Computed values

HSE06 hybrid DFT run on TlCuSc2Se4 (R3m) finished: computed least direct gap = 2.16 eV
HSE06 hybrid DFT run on Zn2NI (Pnma) finished: computed least direct gap = 3.06 eV